crystal, space group, method, mean separation ⟨d⟩ between tin and its 2 closest neighbors [Å]
ordered Sn0.25Si0.75STe, P1, r²SCAN+D3(BJ), 2.443